Simulation summary

r2SCAN+SOC predicts that a Ru_Ir center in barium iridium bismuth nitride (Ba2IrBiN) (P4/mmm) (1-in-6 replacement) has a near-Fermi-level density of states (DOS, window half-width ≈ 0.4 eV) of 0.418 states/eV per atom.
HSE06+D3(BJ) predicts that Pt10Se15STe4 (P1) has a near-Fermi-level density of states (DOS, window half-width ≈ 0.4 eV) of 0.171 states/eV per atom.
SG4 gives In4NP2As (Pmm2) a near-Fermi-level density of states (DOS, window half-width ≈ 0.4 eV) of 0.046 states/eV per atom.
HSE predicts that Hf substituting for Ta in TaRh (P4/nmm) (1 in 16) has a near-Fermi-level density of states (DOS, window half-width ≈ 0.4 eV) of 0.652 states/eV per atom.
HSE predicts that an As_Nb center in L12 NbRu3 (Pm-3m) (1-in-8 replacement) has a near-Fermi-level density of states (DOS, window half-width ≈ 0.4 eV) of 0.810 states/eV per atom.
r2SCAN+D3(BJ) predicts that a Ga_Ge center in strontium palladium silver germanide (SrPdAgGe2) (I-4m2) (1-in-10 replacement) has a near-Fermi-level density of states (DOS, window half-width ≈ 0.4 eV) of 0.435 states/eV per atom.
TM predicts that a neutral Ag_i center in intermetallic Mg4Pt2Ag (R-3m) (simulation box of 28 atoms) has a near-Fermi-level density of states (DOS, window half-width ≈ 0.4 eV) of 0.342 states/eV per atom.
HISS gives delta-Pd2Al3 (P-3m1) a near-Fermi-level density of states (DOS, window half-width ≈ 0.4 eV) of 0.194 states/eV per atom.